rev-vdW-DF2//r²SCAN+rVV10 run on Ge(111), with one H on each top Ge atom, etch step (*Ge)GeI3 + I(g) → *Ge• + GeI4(g) (I• breaking the last Ge-Ge back bond), 1.25 nm² cell (remark: not checked against measurements; its electronic state is in doubt; other bonds change too; without the halogen atom's spin-orbit coupling) finished: reaction energy (from the separated reactants to the separated products) = -0.39 eV, reaction energy (from the separated reactants to the adsorbed products, before desorption) = -0.82 eV
ωB97M-V/SMD//B3LYP-D4 run on aqueous cleavage of the Si-H bond of Si-H on the dimer of a nine-atom cage cut from Si(100) and capped with H (a cluster model of silicon) by OH⁻ with N(CH3)4⁺, 3 extra explicit H2O, [preassociated etchant] = 1 M, associative mechanism (remark: this method missed its lab check) finished: Gibbs energy of the reactant complex relative to the separated reactants (25 °C) = 23.0 kJ/mol, Gibbs energy of the first transition state relative to the separated reactants (Si-O forms, 25 °C) = 44.5 kJ/mol, Gibbs energy of the intermediate relative to the separated reactants (adduct, 25 °C) = 16.8 kJ/mol, Gibbs energy of the second transition state relative to the separated reactants (Si-H breaks and H transfer, 25 °C) = 65.8 kJ/mol, Gibbs energy of the product complex relative to the separated reactants (25 °C) = -62.8 kJ/mol
r²SCAN-D4//ωB97X-D3(BJ) run on initial complex of WH₂(O)Cl₂ with AlH₃ on the gas-phase ligand-exchange pathway to WH₃(O)Cl + AlH₂Cl, singlet spin state (remark: not checked against measurements) finished: enthalpy at 298 K relative to the separated reactants = -136.6 kJ/mol
r²SCAN-D4/SMD//B3LYP-D4 run on aqueous cleavage of the Sn-O bond of Sn(OH)3-OIn(OH)2(H2O) (a cluster model of an oxide of In, Ga, Zn or Sn, such as IGZO or ITO) by HF with H3O⁺, 1 M pre-complexed etchant, +3 explicit H2O, new metal-ligand bond forms first (remark: this method missed its lab check; the metal has fewer neighbors than in many solids, so may react far more easily than its film; the metal may hold too few waters; ωB97M-V's barriers on metals are below measured ones; forms with a further bridge, which can be much lower, were left out) finished: log10 of the Eyring rate per bond in s⁻¹ (25 °C, 1 mol/L of preassociated etchant) = 3.3